r2SCAN predicts that the Si-H pair (Si_In–H_i) in ZB indium(III) phosphide (charge 0, C3v symmetry, atom: the defect's Si, with 1 H and 3 P as neighbours) has a largest principal self-force constant with all other atoms frozen of 13.7 eV/Å², an on-site IFC (intermediate axis, other atoms fixed) of 13.6 eV/Å² and an on-site force constant along the softest direction (all other atoms fixed) of 13.6 eV/Å². r2SCAN predicts that Si on In's site next to a vacancy of O in bixbyite In2O3 (Ia-3) (charge +3, C1 symmetry, atom: the defect's Si, with 4 O as neighbours) has a largest principal self-force constant with all other atoms frozen of 40.0 eV/Å², an on-site IFC (intermediate axis, other atoms fixed) of 36.7 eV/Å² and an on-site force constant along the softest direction (all other atoms fixed) of 26.9 eV/Å². r2SCAN gives the Zn-Li pair (Zn_Ga–Li_i) in zinc-blende gallium(III) arsenide (charge 0, C2v symmetry, atom: the defect's Li, with 4 As, 1 Zn and 5 Ga as neighbours) a largest principal self-force constant with all other atoms frozen of 3.80 eV/Å², an on-site IFC (intermediate axis, other atoms fixed) of 3.34 eV/Å² and an on-site force constant along the softest direction (all other atoms fixed) of 3.05 eV/Å². r2SCAN predicts that the Ta-H pair (Ta_Hf–H_i) in orthorhombic hafnium dioxide (HfO2) (#29) (charge -1, C1 symmetry, atom: the defect's H, with 1 Ta, 2 Hf and 3 O as neighbours) has a largest principal self-force constant with all other atoms frozen of 10.5 eV/Å², an on-site IFC (intermediate axis, other atoms fixed) of 7.83 eV/Å², an on-site force constant along the softest direction (all other atoms fixed) of 3.53 eV/Å² and a decrease in harmonic zero-point energy on replacing hydrogen with deuterium of 74 meV.